DFT results

r²SCAN gives ScHfGa4 in Immm an elastic shear modulus of 55.7 GPa, an E of 142 GPa, a Poisson's ratio of 0.28, a volumetric mass density of 8.10 g/cm3, a bulk modulus (K) of 106 GPa and an elastic anisotropy (universal index) of 1.3.
r²SCAN predicts that Sr2Pd4GaAs3 in P-4m2 has an elastic shear modulus of 30.3 GPa, an E of 82.1 GPa, a Poisson's ratio of 0.35, a volumetric mass density of 7.51 g/cm3, a bulk modulus (K) of 92.8 GPa and an elastic anisotropy (universal index) of 0.45.
r²SCAN+U gives LiFeGe2O6 in C2/c an elastic shear modulus of 52.5 GPa, an E of 132 GPa, a Poisson's ratio of 0.26, a volumetric mass density of 4.63 g/cm3, a bulk modulus (K) of 79.9 GPa and an elastic anisotropy (universal index) of 1.6.
r²SCAN predicts that SrLa2Mg3 in P4/mmm has an elastic shear modulus of 17.8 GPa, an E of 44.2 GPa, a Poisson's ratio of 0.24, a volumetric mass density of 3.64 g/cm3, a bulk modulus (K) of 28.7 GPa and an elastic anisotropy (universal index) of 2.3.
r²SCAN+rVV10 predicts that Cu2WTe4 in I-42m has an elastic shear modulus of 18.1 GPa, an E of 44.1 GPa, a Poisson's ratio of 0.22, a volumetric mass density of 7.01 g/cm3, a bulk modulus (K) of 24.6 GPa and an elastic anisotropy (universal index) of 0.82.
r²SCAN predicts that Fe2NiPtN in P4/mmm has an elastic shear modulus of 68.3 GPa, an E of 186 GPa, a Poisson's ratio of 0.36, a volumetric mass density of 11.2 g/cm3, a bulk modulus (K) of 219 GPa and an elastic anisotropy (universal index) of 2.5.
r²SCAN predicts that AgCr2PaO8 in I-4m2 has an elastic shear modulus of 34.1 GPa, an E of 94.6 GPa, a Poisson's ratio of 0.39, a volumetric mass density of 5.94 g/cm3, a bulk modulus (K) of 142 GPa and an elastic anisotropy (universal index) of 1.5.
r²SCAN+U gives SrMn4O8 in C2/m an elastic shear modulus of 45.8 GPa, an E of 116 GPa, a Poisson's ratio of 0.27, a volumetric mass density of 3.99 g/cm3, a bulk modulus (K) of 76.9 GPa and an elastic anisotropy (universal index) of 3.2.